Calculated properties

Ti3Co2NiSi3 [Amm2] / vdW-DF-cx (remark: doubtful: it includes the strain energy of another functional's geometry) / E_f -0.84 eV/atom
ordered Sn₀.₃₇₅Ge₀.₆₂₅ [P3m1], phosphorus on the germanium site (site 2 of 5), 20% P doping / DFT-PBE / unit-cell parameter a 4.348 Å / unit cell dimension c 13.64 Å / mean dopant-site bond length (CN = 4) 2.507 Å / relative variation of the volume per atom -1.785 %
HfNi₄As₂(001) surface [P4₂/mnm], 3.8-Å-thick slab / PET-OMat-S (machine-learned potential) / surface energy per unit area 1.33 J m⁻²
silicon(IV) oxide, (001) slab, slab thickness of about 8 Å / hybrid DFT (HSE06) / electron affinity (EA) 3.88 eV